formula & space group & theory & remark & formation energy [eV atom⁻¹] \\
\hline
La5InSe4 & I4/m & r2SCAN+SOC & doubtful: it includes the strain energy of another functional's geometry & -1.92 \\